First-principles data

According to PBEsol, rock-salt TiN(001) surface (6.3 Å film) has an average nearest-neighbor distance ⟨d_NN⟩ of 2.042 angstrom, a geometric slab thickness excluding atomic radii of 4.345 angstrom and a shortest interatomic distance of 1.975 angstrom.
According to PBE, ordered Sc0.5In0.5N(11-20) surface (R-3m, #166) (4.9 Å film) has an average nearest-neighbor distance ⟨d_NN⟩ of 2.207 angstrom, a geometric slab thickness excluding atomic radii of 3.351 angstrom and a shortest interatomic distance of 2.102 angstrom.
At the PBE+D3(BJ) level, a sheet of Ga2SeS (R3m) (1 layer) shows an average nearest-neighbor distance ⟨d_NN⟩ of 2.421 angstrom, a vertical height h between the lowest and highest atoms of 4.731 angstrom and a length of lattice vector a of 3.703 angstrom.
According to PBE, RuNiCu(110) surface (I4mm, #107) (3.7 Å film) has an average nearest-neighbor distance ⟨d_NN⟩ of 2.413 angstrom, a geometric slab thickness excluding atomic radii of 1.896 angstrom and a shortest interatomic distance of 2.343 angstrom.
At the PBEsol level, LiBeBO3(010) surface (P-1, #2) (4.0 Å film) shows an average nearest-neighbor distance ⟨d_NN⟩ of 1.489 angstrom, a geometric slab thickness excluding atomic radii of 3.146 angstrom and a shortest interatomic distance of 1.314 angstrom.
At the r2SCAN level, HfSi4C5(100) surface (I-4, #82) (10.6 Å film) shows an average nearest-neighbor distance ⟨d_NN⟩ of 1.871 angstrom, a geometric slab thickness excluding atomic radii of 9.660 angstrom and a shortest interatomic distance of 1.768 angstrom.
According to PBEsol, Sc2InN3(100) surface (C2/m, #12) (14.4 Å film) has an average nearest-neighbor distance ⟨d_NN⟩ of 2.194 angstrom, a geometric slab thickness excluding atomic radii of 12.57 angstrom and a shortest interatomic distance of 2.066 angstrom.
At the PBE level, tetragonal WO3(100) surface (P4/ncc, #130) (10.7 Å film) shows an average nearest-neighbor distance ⟨d_NN⟩ of 1.801 angstrom, a geometric slab thickness excluding atomic radii of 10.69 angstrom and a shortest interatomic distance of 1.722 angstrom.
According to PBE, SrNi2Ge2(100) surface (I4/mmm, #139) (6.3 Å film) has an average nearest-neighbor distance ⟨d_NN⟩ of 2.498 angstrom, a geometric slab thickness excluding atomic radii of 4.605 angstrom and a shortest interatomic distance of 2.268 angstrom.
According to PBEsol, GaAlNAs(11-20) surface (P3m1, #156) (7.0 Å film) has an average nearest-neighbor distance ⟨d_NN⟩ of 2.012 angstrom, a geometric slab thickness excluding atomic radii of 6.688 angstrom and a shortest interatomic distance of 1.834 angstrom.
According to PBE, the (001) facet of karrooite (MgTi2O5) (Cmcm, #63) (10.1 Å film) has an average nearest-neighbor distance ⟨d_NN⟩ of 1.849 angstrom, a geometric slab thickness excluding atomic radii of 9.069 angstrom and a shortest interatomic distance of 1.681 angstrom.
At the PBE level, In2NAs(11-20) surface (P3m1, #156) (7.9 Å film) shows an average nearest-neighbor distance ⟨d_NN⟩ of 2.263 angstrom, a geometric slab thickness excluding atomic radii of 7.244 angstrom and a shortest interatomic distance of 2.095 angstrom.
According to r2SCAN, the (110) surface of η-AuSn4 (Ccce) (11.5 Å film) has an average nearest-neighbor distance ⟨d_NN⟩ of 2.809 angstrom, a geometric slab thickness excluding atomic radii of 10.36 angstrom and a shortest interatomic distance of 2.741 angstrom.
According to PBE, B1 CdSe(001) surface (17.2 Å film) has an average nearest-neighbor distance ⟨d_NN⟩ of 2.814 angstrom, a geometric slab thickness excluding atomic radii of 14.56 angstrom and a shortest interatomic distance of 2.766 angstrom.
According to PBEsol, monoclinic In2Ge2O7(110) surface (15.7 Å film) has an average nearest-neighbor distance ⟨d_NN⟩ of 1.827 angstrom, a geometric slab thickness excluding atomic radii of 15.09 angstrom and a shortest interatomic distance of 1.726 angstrom.
At the PBEsol level, the (110) surface of RuCoAl2 (P4/mmm) (4.1 Å film) shows an average nearest-neighbor distance ⟨d_NN⟩ of 2.429 angstrom, a geometric slab thickness excluding atomic radii of 2.209 angstrom and a shortest interatomic distance of 2.399 angstrom.
At the PBE level, a (001) thin film of ZrGeO4 (about 11 Å thick, with S for the outermost O) shows an average nearest-neighbor distance ⟨d_NN⟩ of 1.935 angstrom, a vertical height h between the lowest and highest atoms of 11.22 angstrom and a distance from a substituent to the closest unsubstituted atom of the slab of 2.199 angstrom.
At the PBE level, B2 NiAl(110) surface (Pm-3m, #221) (6.1 Å film) shows an average nearest-neighbor distance ⟨d_NN⟩ of 2.463 angstrom, a geometric slab thickness excluding atomic radii of 4.267 angstrom and a shortest interatomic distance of 2.415 angstrom.
At the PBE level, SrIn2As2(11-20) surface (P63/mmc, #194) (6.5 Å film) shows an average nearest-neighbor distance ⟨d_NN⟩ of 2.734 angstrom, a geometric slab thickness excluding atomic radii of 4.509 angstrom and a shortest interatomic distance of 2.583 angstrom.
According to PBEsol, zinc-blende TaC(110) surface (15.3 Å film) has an average nearest-neighbor distance ⟨d_NN⟩ of 2.049 angstrom, a geometric slab thickness excluding atomic radii of 13.68 angstrom and a shortest interatomic distance of 2.008 angstrom.
According to PBEsol, rutile TiO2(110) surface (13.0 Å film) has an average nearest-neighbor distance ⟨d_NN⟩ of 1.866 angstrom, a geometric slab thickness excluding atomic radii of 12.51 angstrom and a shortest interatomic distance of 1.792 angstrom.
According to PBEsol, wurtzite HgSe(11-20) surface (8.7 Å film) has an average nearest-neighbor distance ⟨d_NN⟩ of 2.601 angstrom, a geometric slab thickness excluding atomic radii of 6.905 angstrom and a shortest interatomic distance of 2.586 angstrom.
According to LDA, SiO2(110) surface (C2221, #20) (4.3 Å film) has an average nearest-neighbor distance ⟨d_NN⟩ of 1.624 angstrom, a geometric slab thickness excluding atomic radii of 2.215 angstrom and a shortest interatomic distance of 1.606 angstrom.
At the PBE level, ordered HgSe0.4Te0.6(100) surface (Imm2, #44) (4.6 Å film) shows an average nearest-neighbor distance ⟨d_NN⟩ of 2.691 angstrom, a geometric slab thickness excluding atomic radii of 3.245 angstrom and a shortest interatomic distance of 2.631 angstrom.